compound, space group, case, experiment, functional, remark, surface formation energy [J/m2]
HfZr4C4(201), "C2/m, #12", -, -, r²SCAN, -, 2.25
FeTa4S8(0001), "P63/mmc, #194", another cut, -, r²SCAN, -, 0.51
marcasite-type OsP2(110), -, -, -, r²SCAN, -, 2.12
Sr2MgTeO6(20-1), "C2/m, #12", -, -, r²SCAN, -, 1.42
SrCo2GeN, Cmcm, (110) surface, -, r²SCAN, -, 1.27
full-Heusler Sr2AuBi(111), -, -, -, r²SCAN, -, 0.49
sulvanite-type Cu3VTe4, P-43m, (211) surface, -, r²SCAN+rVV10, may be polar, 0.72
ordered AlSb0.5P0.5(112), "I-42d, #122", -, -, r²SCAN, -, 0.95
Sr2CuTeO6(112), "I4/m, #87", -, -, r²SCAN, -, 1.11
Sn5Se6, C2/m, (10-1) surface, -, r²SCAN, -, 0.19
MnGaGe(112), "P4/nmm, #129", -, -, r²SCAN, -, 1.06
Cu2Ga2Te3S, C2, (30-1) surface, -, r²SCAN+rVV10, -, 0.56
CaSnO3, Pnma, (100) surface, -, r²SCAN, -, 1.49
Sc5Co, C2/m, (001) surface, -, r²SCAN, -, 1.23
BaAg3F6, Cmmm, (021) surface, -, r²SCAN, -, 0.22
LiCuO(110), "I4/mmm, #139", -, -, r²SCAN, -, 0.46
Li4CdO3, Imm2, (101) surface, -, r²SCAN, may be polar, 0.76
Sr3Ga2O6(110), "I4/mmm, #139", -, -, r²SCAN, -, 1.05
HfPdAs(21-30), "P-62m, #189", -, -, r²SCAN, -, 1.17
Mg2RuO4(103), "P4122, #91", -, -, r²SCAN, may be polar, 1.61
Zr3TiO(111), "Pm-3m, #221", -, -, r²SCAN, -, 1.87
D022 TaNi3(111), -, no spin, -, r²SCAN, -, 2.84
SrLaFeO4(110), "I4mm, #107", -, -, r²SCAN+U, may be polar, 1.91
coesite (SiO2), -, (111) slab, "SiO2 (amorphous): mean surface energy = 0.26 J/m² (296 K, total surface energy (enthalpy), heat of solution)", r²SCAN, -, 1.94